Simulation summary

Within ωB97M-V//ωB97X-D3(BJ), the pre-reaction complex for the gas-phase abstraction reaction HfI4 + SiCl3 → HfI3 + SiCl3I (2S+1 = 2) (remark: not checked against measurements; strong spin-orbit coupling is left out) is found to have an enthalpy at 298 K with respect to the infinitely separated reactants of -31.5 kJ/mol.